{"formula": "a free-standing (-111) film of 5 cation layers cut from monoclinic (P21/c) ZrO2", "case": "at -1.5% biaxial strain, bare", "xc": "one-shot HSE06 on r2SCAN+rVV10 orbitals and geometries", "remark": "this method missed its lab check; the k-mesh can miss a band edge", "ionisation energy from the bulk band edge (mean of both faces) [eV]": 8.05}
{"formula": "α-quartz SiO2", "sg": "P3221", "case": "substitutional Sn on the Si site paired with substitutional N on the O site, charge 0, C1 symmetry, atom: the defect's N, with 1 Si and 1 Sn as neighbours", "xc": "r2SCAN", "Si–N–Sn bond angle [°]": 123}